Computed values

* monoclinic HfO2 (space group P2_1/c, No. 14), pair made of a Ba atom occupying a Hf lattice site and a Ba atom occupying a Hf lattice site: HSE06 pair binding energy (EF = Ev + Eg/2, energy released on pairing) 0.31 eV, pair binding energy (n-type limit, EF = Ec, energy released on pairing) 0.31 eV